DFT results

1. cesium palladium telluride (CsPd₄Te₂) in Cmmm, no. 65: RPBE (remark: on (010)) double-layer capacitance (RPBE) 11.5 μF/cm²